Computed values

gaseous SnCl3(OMe)⁻, doublet, anion of: trichloro(methoxo)tin by ωB97X-D3(BJ) -> shortest center-to-ligand Sn-Cl distance 2.440 Å, maximum Sn–Cl distance (central atom to ligand) 2.504 Å, Sn–O distance 1.979 Å, θ_min(Cl–Sn–Cl) 108 °, θ_max(Cl–Sn–Cl) 137 °, smallest Cl–Sn–O valence angle 93 °
gaseous SnCl4(NMe3)⁺, doublet, in loosely held pieces, cation of: tetrachloro(trimethylamine)tin by ωB97X-D3(BJ) -> shortest Sn–Cl distance 2.247 Å, Sn–N distance 4.131 Å
gaseous SnCl3(NMe2) by PBE0-D3(BJ) -> r_min(Sn–Cl), centre to ligand 2.301 Å, longest Sn-Cl bond length, centre to ligand 2.319 Å, Sn-N bond distance, center to ligand 1.996 Å, intrinsic atomic orbital (IAO) charge of the central Sn atom 1.35 e, net atomic charge of the central tin atom by Bader partitioning 2.08 e
gaseous SnCl4(PMe3), name: tetrachloro(trimethylphosphine)tin by ωB97X-D3(BJ) -> shortest center-to-ligand Sn-Cl distance 2.321 Å, maximum Sn–Cl distance (central atom to ligand) 2.352 Å, Sn–P distance 2.567 Å, θ_min(Cl–Sn–Cl) 95 °, θ_max(Cl–Sn–Cl) 119 °, smallest Cl–Sn–P valence angle 85 °
gaseous SnCl2(OMe2), name: dichloro(dimethyl ether)tin by ωB97X-D3(BJ) -> shortest center-to-ligand Sn-Cl distance 2.381 Å, maximum Sn–Cl distance (central atom to ligand) 2.395 Å, Sn–O distance 2.358 Å, θ(Cl–Sn–Cl) 97 °, smallest Cl–Sn–O valence angle 86 °, largest chlorine–tin–oxygen bond angle 90 °
gaseous SnCl4(py), py: pyridine by PBE0-D3(BJ) -> r_min(Sn–Cl), centre to ligand 2.331 Å, longest Sn-Cl bond length, centre to ligand 2.343 Å, Sn-N bond distance, center to ligand 2.362 Å, intrinsic atomic orbital (IAO) charge of the central Sn atom 1.29 e, net atomic charge of the central tin atom by Bader partitioning 2.12 e
gaseous SnCl3(OMe) by PBE0-D3(BJ) -> r_min(Sn–Cl), centre to ligand 2.284 Å, longest Sn-Cl bond length, centre to ligand 2.300 Å, Sn-O bond distance, center to ligand 1.932 Å, intrinsic atomic orbital (IAO) charge of the central Sn atom 1.45 e, net atomic charge of the central tin atom by Bader partitioning 2.17 e
gaseous SnCl3(OH)⁺, doublet, cation of: trichloro(hydroxo)tin by ωB97X-D3(BJ) -> shortest center-to-ligand Sn-Cl distance 2.227 Å, maximum Sn–Cl distance (central atom to ligand) 2.320 Å, Sn–O distance 2.051 Å, θ_min(Cl–Sn–Cl) 115 °, θ_max(Cl–Sn–Cl) 122 °, smallest Cl–Sn–O valence angle 69 °
gaseous SnCl2(NEtMe)⁻, singlet, anion of: dichloro(ethylmethylamido)tin by ωB97X-D3(BJ) -> shortest center-to-ligand Sn-Cl distance 2.470 Å, maximum Sn–Cl distance (central atom to ligand) 2.516 Å, Sn–N distance 2.085 Å, θ(Cl–Sn–Cl) 97 °, smallest Cl–Sn–N valence angle 95 °, largest chlorine–tin–nitrogen bond angle 96 °
gaseous SnCl4(NCMe)⁻, doublet, in loosely held pieces, anion of: (acetonitrile)tetrachlorotin by ωB97X-D3(BJ) -> shortest Sn–Cl distance 2.386 Å, Sn–N distance 6.817 Å